- Ir5Ti2Si in Pbam, 193Ir Mössbauer spectrum: DFT (r2SCAN) mean isomer shift δ with respect to metallic iridium 0.30 mm/s
- Ir9CoV2 in P4/mmm, 193Ir Mössbauer spectrum: DFT (r2SCAN) mean isomer shift δ with respect to metallic iridium 0.61 mm/s
- In4Ir2Sc3 in P-6, 193Ir Mössbauer spectrum: DFT (r2SCAN) mean isomer shift δ with respect to metallic iridium 0.37 mm/s
- InIr4Y2Si3 in P-4m2, 193Ir Mössbauer spectrum: DFT (r2SCAN) mean isomer shift δ with respect to metallic iridium 0.55 mm/s
- AuIr4La2Sb3 in P-4m2, 193Ir Mössbauer spectrum: DFT (r2SCAN) mean isomer shift δ with respect to metallic iridium -0.70 mm/s
- Ir9Ta2Hf in P4/mmm, 193Ir Mössbauer spectrum: DFT (r2SCAN) mean isomer shift δ with respect to metallic iridium 0.50 mm/s
- Sn2Ir3Hf2 in R3m, 193Ir Mössbauer spectrum: DFT (r2SCAN) mean isomer shift δ with respect to metallic iridium 0.02 mm/s
- Ga9Ir3Sr2 in C2/c, 193Ir Mössbauer spectrum: DFT (r2SCAN) mean isomer shift δ with respect to metallic iridium -0.21 mm/s
- Ir2NbScSb2 in Pmn2_1, 193Ir Mössbauer spectrum: DFT (r2SCAN) mean isomer shift δ with respect to metallic iridium 0.40 mm/s
- AgIr3La2Sb4 in P-4m2, 193Ir Mössbauer spectrum: DFT (r2SCAN) mean isomer shift δ with respect to metallic iridium -0.43 mm/s
- AlIr4Ca2Ge3 in P-4m2, 193Ir Mössbauer spectrum: DFT (r2SCAN) mean isomer shift δ with respect to metallic iridium 0.37 mm/s
- Sn4AgIr3Ca2 in P-4m2, 193Ir Mössbauer spectrum: DFT (r2SCAN) mean isomer shift δ with respect to metallic iridium 0.13 mm/s
- Ir4MnLa2P3 in P-4m2, 193Ir Mössbauer spectrum: DFT (r2SCAN) mean isomer shift δ with respect to metallic iridium -0.06 mm/s
- La2Ir3ZnP4 in P-4m2, 193Ir Mössbauer spectrum: DFT (r2SCAN) mean isomer shift δ with respect to metallic iridium 0.05 mm/s
- IrCaBO5 in P-1, 193Ir Mössbauer spectrum: DFT (r2SCAN) mean isomer shift δ with respect to metallic iridium -0.28 mm/s
- Sn4AgIr3La2 in P-4m2, 193Ir Mössbauer spectrum: DFT (r2SCAN) mean isomer shift δ with respect to metallic iridium -0.01 mm/s
- Sc3Ir4Ga in R-3m, 193Ir Mössbauer spectrum: DFT (r2SCAN) mean isomer shift δ with respect to metallic iridium 0.33 mm/s
- Ir5HfSc4 in P4/mmm, 193Ir Mössbauer spectrum: DFT (r2SCAN) mean isomer shift δ with respect to metallic iridium 1.19 mm/s
- Ti2MnIr2AgGa2 in P-4m2, 193Ir Mössbauer spectrum: DFT (r2SCAN) mean isomer shift δ with respect to metallic iridium 0.68 mm/s
- La3Zr7Ir4 in C2/m, 193Ir Mössbauer spectrum: DFT (r2SCAN) mean isomer shift δ with respect to metallic iridium 2.41 mm/s
- Ir12Mg2P7 in P-6, 193Ir Mössbauer spectrum: DFT (r2SCAN) mean isomer shift δ with respect to metallic iridium -0.83 mm/s
- FeIr2 in Cmcm, 193Ir Mössbauer spectrum: DFT (r2SCAN) mean isomer shift δ with respect to metallic iridium 0.44 mm/s
- ordered Hf0.5Ti0.5IrSb in Pm, 193Ir Mössbauer spectrum: DFT (r2SCAN) mean isomer shift δ with respect to metallic iridium 0.48 mm/s
- ordered Sr0.75Ca0.25Ir2 in R3m, 193Ir Mössbauer spectrum: DFT (r2SCAN) mean isomer shift δ with respect to metallic iridium 1.24 mm/s